Within r²SCAN, an In atom (bonded to 5 O; 4.00 Å from the defect) at interstitial H (charge -1; as a hydroxyl; nearest metals Zn at 2.4 Å, In at 2.6 Å, In at 2.6 Å, In at 2.9 Å and Zn at 3.2 Å) in amorphous InGaZnO4 of low density (4.75 g/cm³) (remark: not checked against measurements; a learned potential made the glass; it may ionize in a larger cell; metals trap two of the electrons, and in HSE06 such forms are almost never as stable as charge +1; without the cell's charged background, about 0.2 eV higher per unit of positive charge; with the core hole its sign may differ) is found to have an initial-state In 1s binding energy relative to the average for indium in the defect-free film of -0.03 eV and a ΔEB(In 1s, initial state) with respect to the same site in the defect-free cell of 0.13 eV.